Computed values

| crystal | space group | method | result |
|---|---|---|---|
| Li2Mg3MnO6 | C2/m | r²SCAN+U | magnetisation 0.33 T |
| PuBrCl2 | Cc | r²SCAN+rVV10 | magnetisation 0.45 T |
| orthorhombic intermetallic Ni2Cu | Immm, orthorhombic | r²SCAN | magnetisation 0.45 T; spin polarisation at Fermi level -74 % |
| triclinic rubidium thallium cerium iodide RbTl2CeI8 | P-1, triclinic | r²SCAN+rVV10 | magnetisation 0.007 T; spin polarisation at Fermi level 89 % |
| Gd5Pt2In4 | Pbam | r²SCAN | magnetisation 0.34 T; spin polarisation at Fermi level 20 % |
| monoclinic strontium copper chloride Sr2CuCl6 | P2_1/c, monoclinic | r²SCAN+rVV10 | magnetisation 0.053 T |
| monoclinic gadolinium iridium iodide GdIrI6 | C2, monoclinic | r²SCAN+rVV10 | magnetisation 0.27 T |
| tetragonal intermetallic FePt3Zn2 | P4/mmm, tetragonal | r²SCAN | magnetisation 0.52 T; spin polarisation at Fermi level -41 % |